First-principles data

When a Ta2N(01-13) slab (P-3m1) is calculated with r²SCAN, the surface energy per unit area is 2.7 J/m2.
When a PbY2Te4(111) slab (P2/m) is calculated with r2SCAN+rVV10, the surface energy per unit area is 0.4 J/m2.
We ran r²SCAN on a Ga4GeSb2Se(102) slab (I-42m) and found that its surface energy per unit area is 0.6 J/m2.
We ran r²SCAN on a SmMn6Sn6(21-30) slab (P6/mmm) and found that its surface energy per unit area is 1.0 J/m2.
We ran r²SCAN on a Sr2Sn(111) slab (Pnma) and found that its surface energy per unit area is 0.6 J/m2.
We ran GGA-PBEsol on a KBaCu2Te4(114) slab (I4mm) and found that its surface energy per unit area is 0.4 J/m2.
We ran r²SCAN on a V3MoO6(01-12) slab (R3) and found that its surface energy per unit area is 1.4 J/m2.
When a La2H3O(221) slab (Pn-3m) is calculated with r2SCAN+rVV10, the surface energy per unit area is 0.8 J/m2.